Simulation summary

Compound; Space group; System; Method; Calculated Eg [eV]
monoclinic La2Ag2O5; C2/m, monoclinic; -; DFT (PBEsol); 0.00
orthorhombic SrGaAlTe2S2; Pnc2, orthorhombic; -; HSE06 hybrid DFT; 2.84
NiAs-type NbS; -; +1% axial strain in the [1-100] direction; r2SCAN meta-GGA; 0.00
tetragonal CuNi4AlP; P4/mmm, tetragonal; constrained to the PdNi4AlP lattice; HSE06 hybrid DFT; 0.00